{"formula": "triclinic C30H44S4", "sg": "No. 2", "xc": "r2SCAN+rVV10", "⟨q_Bader⟩(C) [e]": -0.03, "⟨q_Bader⟩(H) [e]": 0.00, "⟨q_Bader⟩(S) [e]": 0.27}
{"formula": "tetragonal Ca2Ga3GePt4", "sg": "No. 115", "xc": "r2SCAN meta-GGA", "⟨q_Bader⟩(Ca) [e]": 1.46, "⟨q_Bader⟩(Pt) [e]": -1.19, "⟨q_Bader⟩(Ga) [e]": 0.51, "⟨q_Bader⟩(Ge) [e]": 0.32}
{"formula": "CrRu2Zn", "sg": "P4/mmm", "xc": "r2SCAN meta-GGA", "⟨q_Bader⟩(Cr) [e]": 0.87, "⟨q_Bader⟩(Ru) [e]": -0.58, "⟨q_Bader⟩(Zn) [e]": 0.29}
{"formula": "tetragonal Bi2CdSr", "sg": "No. 139", "xc": "r2SCAN+rVV10", "⟨q_Bader⟩(Sr) [e]": 1.38, "⟨q_Bader⟩(Cd) [e]": 0.15, "⟨q_Bader⟩(Bi) [e]": -0.76}
{"formula": "TiAs2O7", "sg": "C2/c", "xc": "r2SCAN meta-GGA", "⟨q_Bader⟩(Ti) [e]": 2.45, "⟨q_Bader⟩(As) [e]": 2.91, "⟨q_Bader⟩(O) [e]": -1.18}
{"formula": "monoclinic RuSc3Zr", "sg": "No. 12", "xc": "r2SCAN meta-GGA", "⟨q_Bader⟩(Sc) [e]": 1.12, "⟨q_Bader⟩(Zr) [e]": -0.80, "⟨q_Bader⟩(Ru) [e]": -2.57}
{"formula": "rock-salt NPm", "xc": "r2SCAN meta-GGA", "⟨q_Bader⟩(Pm) [e]": 1.85, "⟨q_Bader⟩(N) [e]": -1.85}
{"formula": "monoclinic C2HO2Cl3", "sg": "No. 14", "xc": "r2SCAN+rVV10", "⟨q_Bader⟩(C) [e]": 1.10, "⟨q_Bader⟩(H) [e]": 0.67, "⟨q_Bader⟩(O) [e]": -1.22, "⟨q_Bader⟩(Cl) [e]": -0.14}
{"formula": "triclinic C10H15N3O8", "sg": "No. 1", "xc": "r2SCAN+rVV10", "⟨q_Bader⟩(C) [e]": 0.86, "⟨q_Bader⟩(H) [e]": 0.35, "⟨q_Bader⟩(O) [e]": -1.25, "⟨q_Bader⟩(N) [e]": -1.30}
{"formula": "orthorhombic AuSe2SrTeY", "sg": "No. 63", "xc": "r2SCAN+rVV10", "⟨q_Bader⟩(Sr) [e]": 1.51, "⟨q_Bader⟩(Y) [e]": 1.93, "⟨q_Bader⟩(Au) [e]": -0.40, "⟨q_Bader⟩(Te) [e]": -0.85, "⟨q_Bader⟩(Se) [e]": -1.10}
{"formula": "trigonal H6IrKZn", "sg": "No. 149", "xc": "r2SCAN meta-GGA", "⟨q_Bader⟩(K) [e]": 0.84, "⟨q_Bader⟩(Ir) [e]": 0.16, "⟨q_Bader⟩(Zn) [e]": 0.94, "⟨q_Bader⟩(H) [e]": -0.32}
{"formula": "rhombohedral Cl6GaTa", "sg": "No. 148", "xc": "r2SCAN+rVV10", "⟨q_Bader⟩(Ga) [e]": 0.82, "⟨q_Bader⟩(Ta) [e]": 2.60, "⟨q_Bader⟩(Cl) [e]": -0.57}
{"formula": "BiRuSe", "sg": "P21/c", "xc": "r2SCAN meta-GGA", "⟨q_Bader⟩(Bi) [e]": 0.43, "⟨q_Bader⟩(Ru) [e]": 0.00, "⟨q_Bader⟩(Se) [e]": -0.43}
{"formula": "tetragonal CsF5HgRb2", "sg": "No. 140", "xc": "r2SCAN meta-GGA", "⟨q_Bader⟩(Cs) [e]": 0.92, "⟨q_Bader⟩(Rb) [e]": 0.90, "⟨q_Bader⟩(Hg) [e]": 1.18, "⟨q_Bader⟩(F) [e]": -0.78}
{"formula": "cubic Fe2MnSi", "sg": "No. 225", "xc": "r2SCAN meta-GGA", "⟨q_Bader⟩(Fe) [e]": -0.27, "⟨q_Bader⟩(Mn) [e]": 0.54, "⟨q_Bader⟩(Si) [e]": -0.01}
{"formula": "monoclinic Ge4La3Ru2", "sg": "No. 12", "xc": "r2SCAN meta-GGA", "⟨q_Bader⟩(La) [e]": 1.45, "⟨q_Bader⟩(Ru) [e]": -0.74, "⟨q_Bader⟩(Ge) [e]": -0.71}
{"formula": "orthorhombic Ag2SnSr3", "sg": "No. 65", "xc": "r2SCAN meta-GGA", "⟨q_Bader⟩(Sr) [e]": 1.31, "⟨q_Bader⟩(Ag) [e]": -1.16, "⟨q_Bader⟩(Sn) [e]": -1.63}
{"formula": "triclinic MnRb2SSe2", "sg": "No. 2", "xc": "r2SCAN+rVV10", "⟨q_Bader⟩(Rb) [e]": 0.81, "⟨q_Bader⟩(Mn) [e]": 1.09, "⟨q_Bader⟩(Se) [e]": -0.90, "⟨q_Bader⟩(S) [e]": -0.92}
{"formula": "Hf5Re24", "sg": "I-43m", "xc": "r2SCAN meta-GGA", "⟨q_Bader⟩(Hf) [e]": 1.68, "⟨q_Bader⟩(Re) [e]": -0.35}
{"formula": "orthorhombic Ba3Li2Si2", "sg": "No. 57", "xc": "r2SCAN meta-GGA", "⟨q_Bader⟩(Li) [e]": 0.84, "⟨q_Bader⟩(Ba) [e]": 1.08, "⟨q_Bader⟩(Si) [e]": -2.46}
{"formula": "monoclinic CePbRb2Se4", "sg": "No. 10", "xc": "r2SCAN+rVV10", "⟨q_Bader⟩(Rb) [e]": 0.79, "⟨q_Bader⟩(Pb) [e]": 0.96, "⟨q_Bader⟩(Ce) [e]": 1.86, "⟨q_Bader⟩(Se) [e]": -1.10}
{"formula": "orthorhombic ErPdSn", "sg": "No. 62", "xc": "r2SCAN meta-GGA", "⟨q_Bader⟩(Er) [e]": 1.63, "⟨q_Bader⟩(Pd) [e]": -1.22, "⟨q_Bader⟩(Sn) [e]": -0.41}
{"formula": "triclinic Cl8Cu2MoTl", "sg": "No. 2", "xc": "r2SCAN+U+rVV10", "⟨q_Bader⟩(Tl) [e]": 0.80, "⟨q_Bader⟩(Cu) [e]": 0.86, "⟨q_Bader⟩(Mo) [e]": 1.97, "⟨q_Bader⟩(Cl) [e]": -0.56}
{"formula": "Zr2Ag", "sg": "P4/nmm", "xc": "r2SCAN meta-GGA", "⟨q_Bader⟩(Zr) [e]": 0.41, "⟨q_Bader⟩(Ag) [e]": -0.75}